First-principles data

compound	space group	system	method	remark	result
glaserite-type V₂ScK₃O₈	-	neutral vacant oxygen site (2-fold site), 42-atom simulation cell	r²SCAN	doubtful	net spin moment of the cell 2 μB; largest spin moment on one atom 1.151 μB
Ag3CuCo2Sn2	R-3m	neutral Co vacancy, 32-atom cell	PBEsol	doubtful	net spin moment of the cell 1.164 μB
lithium hexafluoroplatinate(IV) (Li₂PtF₆)	P4₂/mnm	neutral vacant platinum site, 36-atom simulation cell	r²SCAN+rVV10	-	net spin moment of the cell 4 μB; largest spin moment on one atom 0.498 μB
MoNbV₂S₈	Imm2	hafnium substituting for vanadium, substitution level 1/4	HSE06+D3(BJ)	-	net spin moment of the cell 3.002 μB; largest spin moment on one atom 1.113 μB